formula & symmetry & case & method & remark & result \\
\hline
amorphous In-Ga-Zn oxide (In:Ga:Zn = 1:4:1) & - & Ga atom (bonded to 4 O; 3.39 Å from the defect) at an O vacancy (charge +2; the missing O was bonded to 1 In and 2 Ga; nearest metals Ga at 2.6 Å, In at 2.6 Å, Ga at 2.8 Å, Ga at 3.0 Å and Ga at 3.2 Å) & LAK on r²SCAN geometries & such values missed their lab check; a learned potential made the glass & C_Q(⁷¹Ga) 15.8 MHz \\
CdTe & - & V_Te-H_i pair, charge -1, C2v symmetry, local vibrational mode: the highest of 3, an asymmetric Cd-H-Cd stretch & r²SCAN & the cell may be too small; rough, as the stretch pulls hard on its neighbours & H→D isotope shift of the defect's harmonic vibrational frequency -354.8 1/cm; H/D wavenumber ratio in the harmonic approximation on deuteration of the defect 1.411 \\
cubic Y2O3 & Ia-3 & point defect Sc_Y, charge +1, spin 1/2, on the Y site with 6 O at a mean 2.28 Å, about C1 symmetry, nucleus: O with 4 Y at 2.23 to 2.34 Å, 3.06 Å from the atom with the most spin & HSE06 & - & ¹⁷O A_iso -2.02 MHz; uniaxial hyperfine constant b of the oxygen-17 nucleus (A∥ = a + 2b) -3.58 MHz; oxygen-17 quadrupole coupling constant (QCC) 0.76 MHz; asymmetry parameter of the electric-field-gradient (EFG) tensor 0.32; integrated spin magnetization in the atom's Voronoi volume 0.019 electrons; p-orbital spin population in the atom's PAW sphere 0.018 electrons \\
(110) surface of germanium with every outermost atom terminated by a single hydrogen atom & - & etch step (*Ge)(*GeH)2GeCl + H2O(g) → (*Ge)(*GeH)GeCl(OH) + *GeH2 (H2O breaking the Ge-Ge chain bond), 1.36 nm² surface cell & r²SCAN+rVV10 & its k-points omit Γ, so the gap may be too wide & slab HOMO energy vs. vacuum before the reaction step -5.20 eV; slab conduction band minimum (CBM) including surface states, relative to vacuum, before reaction -3.07 eV \\
Mo3Si & Pm-3n & freestanding 1.12-nm-thick (110)-oriented thin film, atomic layers: 13, termination: Si on both faces & PBEsol on rescaled r²SCAN geometries & not checked against measurements & formation energy per atom relative to the bulk compound at 0 K (chemical potential of excess atoms taken from silicon in the diamond structure) 0.292 eV/atom; surface energy per nominal area at 0 K (excess atoms referenced to diamond-cubic Si) 1.82 J m⁻² \\
Si(100)-(2×1), with one NH2 and one H on each dimer, and every NH2 on the same side of the row & - & C atom (in C5H8O2; bonded to 3 H and C; one of 2 alike) of reacted acetylacetone (enol) (inserted into a surface Si-Si bond), coverage 0.85 per nm² & r²SCAN ΔSCF on r²SCAN+rVV10 geometries & not checked against measurements; other products may be lower & core-level C 1s binding-energy shift relative to C bonded to 3 H and C in gaseous Hacac, a mean over 2 such atoms -1.63 eV; initial-state part of the C 1s shift (relative to C bonded to 3 H and C in gaseous Hacac, a mean over 2 such atoms) -0.36 eV; final-state (screening) part of the C 1s shift (relative to C bonded to 3 H and C in gaseous Hacac, a mean over 2 such atoms) -1.27 eV \\
ligand redistribution TaHF4(g) + SiH4(g) → TaH2F3(g) + SiH3F(g) & - & - & ωB97X-D3(BJ) & - & reaction entropy change ΔS at 298 K and a pressure of 1 bar 13.8 J/(mol K); ZPE contribution to the enthalpy of reaction 3.2 kJ/mol \\
alpha-Al2O3 & R-3c & Ca on Al's site next to F on O's site, charge +2, spin 1, about C1 symmetry, nucleus: Ca with 1 F at 2.10 Å and 5 O at 2.14 to 2.28 Å, part of the defect, 4.06 Å from the atom with the most spin & HSE06 & - & integrated spin magnetization in the atom's Voronoi volume 0.027 electrons; atomic s spin population ρ_s (PAW sphere) 0.007 electrons; p-orbital spin population in the atom's PAW sphere 0.011 electrons; N_d↑ − N_d↓ in the atom's PAW sphere 0.014 electrons \\